First-principles data

With r2SCAN+rVV10//rev-vdW-DF2, we obtain for Ni(cyclo[CCHCHCHCH])(NO) adsorbed on Ni-terminated δ-Ni2Si(100) (axes b < a < c) precovered with 15.3 Si per nm² (1.05 nm² cell) (remark: the same calculation in rev-vdW-DF2 missed its lab check on clean surfaces; the surface itself rearranges; an adsorbed state may be short-lived) a formation energy (reference states: Ni(s), CH4(g), NH3(g), H2O(g), H2(g)) of 7.69 eV.

Calculations on Zn2SnO4 (P4122) doped with 3.1×10^21 cm^-3 Cl on O sites (6.25% substitution) (periodic array of neutral dopants, site beside 3 Zn and 1 Sn, at the undoped r2SCAN lattice, no spin-orbit coupling) with TASK on r2SCAN geometries (remark: the same calculation in HSE06 missed its lab check) yield a shift of the absorption onset to higher energy on filling the rigid bands of the undoped host with as many electrons of 1.800 eV, an optical effective mass for the same electron doping modeled by a rigid Fermi-level shift in the undoped host of 0.619 m0 and an unscreened plasma frequency ħω_p (rigid-band model of the undoped host, same electron density) of 2.62 eV.

Calculations on the point defect B(Se) in orthorhombic antimony selenide (Pnma) (substitutional on Wyckoff letter c (multiplicity 4), antimony coordination number 5, mean neighbour distance 3.00 Å) with r2SCAN+rVV10 yield a nearest-neighbour B–Se distance, charge state +5 of 1.91 Å, an off-center displacement of B (charge state +5) of 3.23 Å, a nearest-neighbour B–Se distance, charge state +3 of 2.05 Å, an off-center displacement of B (charge state +3) of 2.53 Å, a nearest-neighbour B–Se distance, charge state +1 of 2.03 Å and an off-center displacement of B (charge state +1) of 2.91 Å.

Calculations on MeOH adsorbed on β-Si3N4(0001) with 6.0 Cl and 6.0 NH per nm² (coverage 0.67 per nm², intact) with rev-vdW-DF2//r2SCAN+rVV10 (remark: not checked against measurements) yield an adsorption energy, defined as E(adsorbate/surface) − E(surface) − E(free adsorbate) of -0.21 eV.